First-principles data

Calculations on a neutral W-on-Pd antisite in WPd12 [Im-3] (26-atom cell) with r2SCAN meta-GGA yield a density of states within about 0.4 eV of the Fermi energy of 0.850 states/eV per atom.
With optPBE-vdW, we obtain for Au substituting for Pd (next to 1 As) in V2Pd8As [P-1] (1 in 24) a density of states within about 0.4 eV of the Fermi energy of 0.867 states/eV per atom.